DFT results

| Formula | Symmetry | Case | Method | Remark | Surface formation energy [J/m²] | experimental value |
|---|---|---|---|---|---|---|
| (001) monoclinic SnGeO₄ surface | P2₁/c | 10.3 Å slab | rigid-ion Morse (force field) | - | 1.95 | - |
| (111) cubic Ta surface | Im3̄m | 6.6 Å slab | DFT-PBEsol | - | 3.05 | Ta (bcc, Im-3m): mean surface energy 2.9 J/m² (best value, extrapolated to 0 K) |
| (110) cubic CsKS surface | F4̄3m | 5.5 Å slab | PBE+D3(BJ) | doubtful: it includes the strain energy of another functional's geometry | 0.24 | - |
| (100) D0a TaNi₃ surface | - | 8.5 Å slab | DFT-PBE | - | 2.23 | - |
| TaW3Mo | Fmm2 | (010) surface, 4.5 Å film | DFT-PBEsol | - | 3.23 | - |
| (001) cubic ZrOS surface | - | 11.4 Å slab | SevenNet-0+D3(BJ) (machine-learned potential) | - | 1.66 | - |
| (112̄0) rhombohedral NbSiC₂ surface | R3m | 8.0 Å slab | DFT-PBEsol | - | 1.94 | - |
| (111) cubic Li₂O surface | Fm3̄m | 10.6 Å slab | WC | doubtful: it includes the strain energy of another functional's geometry | 0.59 | - |
| (112̄0) trigonal In₃P₂As surface | P3m1 | 4.2 Å slab | DFT-PBEsol | - | 0.52 | - |
| CsPbBr3 | I4/mcm | (100) surface, 11.9 Å film | DFT (LDA) | - | 0.18 | - |
| (001) orthorhombic HfGe₂ surface | Cmcm | 7.5 Å slab | PET-OMat-S (machine-learned potential) | - | 1.16 | - |
| TiAl4 | R-3m | (11-20) surface, 8.8 Å film | EAM (force field) | - | 1.00 | - |